[rev-vdW-DF2] monoclinic germanium monoarsenide (space group C2/m): net spin moment = 0.0 μB/atom